Computed values

r2SCAN predicts that Ca4P2S [Cmmm] has a formation energy of -1.47 eV/atom. r2SCAN predicts that Ti3C2O [P-3m1] has a formation energy of -1.65 eV/atom. r2SCAN gives Ca2CdO3 [C2/m] a formation energy of -2.58 eV/atom. r2SCAN predicts that Ca3YO3N [I-42m] has a formation energy of -2.83 eV/atom. r2SCAN predicts that Ti5C4N [C2/m] has a formation energy of -1.20 eV/atom. r2SCAN predicts that YZrMnAl3 [P63mc] has a formation energy of -0.49 eV/atom. r2SCAN predicts that Ni2Sb [P-3m1] has a formation energy of -0.05 eV/atom. r2SCAN predicts that TbAlSi2 [P-3m1] has a formation energy of -0.51 eV/atom. r2SCAN predicts that BaRuIrB2 [I-4m2] has a formation energy of -0.51 eV/atom. r2SCAN+U gives La2ZnNiO6 [P21/c] a formation energy of -2.55 eV/atom. r2SCAN predicts that Ti5Ga3 [P63/mcm] has a formation energy of -0.48 eV/atom. r2SCAN gives Ti2Mo3 [R-3m] a formation energy of -0.14 eV/atom. r2SCAN predicts that ScAl31N32 [P-43m] has a formation energy of -1.60 eV/atom. r2SCAN+rVV10 predicts that V19Te16 [Pm] has a formation energy of -0.54 eV/atom. r2SCAN gives Co5Ge [P-62m] a formation energy of 0.03 eV/atom. r2SCAN predicts that Ta11O2 [P1] has a formation energy of -0.61 eV/atom. r2SCAN predicts that B2AsP [Pca21] has a formation energy of -0.28 eV/atom. r2SCAN gives Mg2Al6B2C5 [R-3c] a formation energy of -0.04 eV/atom. r2SCAN predicts that Cd2Cr3IrS8 [Pmma] has a formation energy of -0.91 eV/atom. r2SCAN+U gives NiTi11O24 [Immm] a formation energy of -3.05 eV/atom. r2SCAN gives TaWB2 [P21/m] a formation energy of -0.64 eV/atom. r2SCAN+rVV10 gives Mg2Sn5Se12 [P2/m] a formation energy of -0.63 eV/atom. r2SCAN predicts that LiTi17Ta3C14O10 [P-3m1] has a formation energy of -1.74 eV/atom. r2SCAN+rVV10 predicts that MgNiAs [F-43m] has a formation energy of -0.45 eV/atom.